DFT results

Task: estimate the r2SCAN result for La migration by the interstitial mechanism in Cu2O (Pn-3m) (cuprite, charge +3) (remark: The lowest form's or the saddle's largest moves, in the smaller cell and then in HSE06, add up to over 0.8 Å, so HSE06's value is less sure).
Answer: three-dimensional migration energy 0.32 eV